Simulation summary

- TaMoCN (space group P3m1, #156), P3m1 ordered phase, 19% dissimilar pairs: PET-MAD-S 1.6 (machine-learned potential) enthalpy of formation -0.57 eV atom⁻¹
- Ru3Ir2PdNi6 (space group Pmm2, #25): PET-OMat-S (machine-learned potential) enthalpy of formation 0.14 eV atom⁻¹
- MgPt4PdSb (space group P4/mmm, #123): HSE06 hybrid DFT (remark: doubtful: it includes the strain energy of another functional's geometry) enthalpy of formation -0.66 eV atom⁻¹
- Lu2Pt5Si2 (space group P4/mmm, #123): GGA-PBEsol enthalpy of formation -1.11 eV atom⁻¹
- MgLa2Zn3Al4 (space group P-4m2, #115): r2SCAN meta-GGA enthalpy of formation -0.43 eV atom⁻¹
- Ta3B4 (space group Immm, #71): rev-vdW-DF2 (remark: doubtful: it includes the strain energy of another functional's geometry) enthalpy of formation -0.77 eV atom⁻¹
- BaAg2Sn3 (space group P6/mmm, #191): r2SCAN meta-GGA enthalpy of formation -0.28 eV atom⁻¹
- WTiCSi (space group R3m, #160): DFT-LDA (remark: doubtful: it includes the strain energy of another functional's geometry) enthalpy of formation -0.41 eV atom⁻¹
- Hf2Mn3Fe (space group R-3m): PET-OMat-S (machine-learned potential) enthalpy of formation -0.30 eV atom⁻¹
- Ge2Hg2STe3 (space group P4/mmm, #123): SCAN (remark: doubtful: it includes the strain energy of another functional's geometry) enthalpy of formation -0.05 eV atom⁻¹
- W2RuPt (space group P4/mmm, #123): r2SCAN-L enthalpy of formation -0.11 eV atom⁻¹
- HfZrMn3Ge4 (space group Fmm2, #42): MACE-MPA-0 (machine-learned potential) enthalpy of formation -0.38 eV atom⁻¹
- PdNi6 (space group R-3m): GGA-PBEsol enthalpy of formation 0.06 eV atom⁻¹
- Rb3SbSeTe3 (space group R3m, #160): r2SCAN meta-GGA enthalpy of formation -0.88 eV atom⁻¹
- ZnHfO3 (space group Amm2, #38): WC enthalpy of formation -2.32 eV atom⁻¹
- YTaN2O (space group P3_221, #154): DFT-LDA (remark: doubtful: it includes the strain energy of another functional's geometry) enthalpy of formation -2.25 eV atom⁻¹
- ScPt2Ga (space group P4/mmm): DFT-LDA enthalpy of formation -0.97 eV atom⁻¹
- In5Al3N4As4 (space group R3m, #160): MS-B86bl (remark: doubtful: it includes the strain energy of another functional's geometry) enthalpy of formation 0.00 eV atom⁻¹
- SrInAlF6 (space group P312, #149): PET-MAD-S 1.6 (machine-learned potential) enthalpy of formation -3.47 eV atom⁻¹
- C2Cl4N3P (space group Cmcm): DFT-LDA (remark: doubtful: it includes the strain energy of another functional's geometry) enthalpy of formation -0.40 eV atom⁻¹
- NaHg2GaS4 (space group Ama2, #40): optB88-vdW (remark: doubtful: it includes the strain energy of another functional's geometry) enthalpy of formation -0.71 eV atom⁻¹
- Fe7Pd (space group I4/mmm, #139): GGA-PBEsol enthalpy of formation 0.06 eV atom⁻¹
- Cd3Hg2Se5 (space group Imm2, #44): vdW-DF-cx enthalpy of formation -0.40 eV atom⁻¹
- C6H10BrNO2 (space group P-1, #2): rVV10 enthalpy of formation -0.38 eV atom⁻¹
- LaMn2Ge2N (space group Cmmm, #65): GGA-PBEsol enthalpy of formation -0.63 eV atom⁻¹
- TiRu5CoAl5 (space group I-4m2): HSE06 hybrid DFT (remark: doubtful: it includes the strain energy of another functional's geometry) enthalpy of formation -0.83 eV atom⁻¹
- Ti4MoCN2 (space group P-6m2, #187): r2SCAN meta-GGA enthalpy of formation -1.16 eV atom⁻¹
- TaNbO4 (space group Pmn21): WC (remark: doubtful: it includes the strain energy of another functional's geometry) enthalpy of formation -2.64 eV atom⁻¹
- LiO2Cl (space group P42/ncm): PBEsol+D3 (remark: doubtful: it relaxed to a cell whose proportions differ from the given one's by over 8%) enthalpy of formation -0.93 eV atom⁻¹
- NbNi2 (space group Fd-3m, #227): WC (remark: doubtful: it includes the strain energy of another functional's geometry) enthalpy of formation -0.20 eV atom⁻¹
- Sr2LuNbO6 (space group C2/m, #12): GGA-PBEsol enthalpy of formation -3.22 eV atom⁻¹
- AuAg (space group P2_1/m, #11): r2SCAN meta-GGA enthalpy of formation -0.07 eV atom⁻¹ [measured: Ag0.5Au0.5 (alloy, Fm-3m): formation enthalpy -0.95 kcal/mol (solid solution)]